Computed values

Compound & Case & Functional & Remark & Result \\
\hline
Pca2₁ ZrO2 with 12.5% Sn on the cation sites & zero stress, one Zr28Sn4O64 special quasirandom structure (SQS) & HSE & not checked against measurements & Hill-averaged bulk modulus 150 GPa; shear modulus (Voigt–Reuss–Hill average) 93 GPa \\
gas-phase ion-pair dissociation e⁻ + MoI4 → MoI3⁺ + I⁻ + e⁻ & - & PBE0-D3(BJ)//ωB97X-D3(BJ) & not checked against measurements & Eth (thermochemical, 0 K) 7.59 eV \\
gaseous SeH(NMe2) & name: (dimethylamido)hydridoselenium & ωB97X-D3(BJ) & - & Se(center)–H(ligand) distance 1.482 angstrom; selenium–nitrogen distance 1.833 angstrom; hydrogen–selenium–nitrogen angle 98 deg \\
otherwise H-covered Si(001)-2×1 & band of the antisymmetric Si-H stretch of SiH3 bonded to Ge (2 modes per cell) at the reacting site after the step Si2H6(g) → SiH3* + SiH3* (at the two atoms of one dimer (bare Si and bare Ge)), 2.4 nm² cell & rev-vdW-DF2 & the product may have lower forms & average bond length for the stretching mode 1.496 angstrom \\